According to r²SCAN+rVV10, C15H14O2 in P-1 has an electrons per atom (filled shells, C 2p) of 2.8, a band centre from the valence band top (filled shells, C 2p) of -4.50 eV, an electrons per atom (filled shells, H 1s) of 0.7, a band centre from the valence band top (filled shells, H 1s) of -5.15 eV, an electrons per atom (filled shells, O 2p) of 4.4 and a band centre from the valence band top (filled shells, O 2p) of -4.09 eV.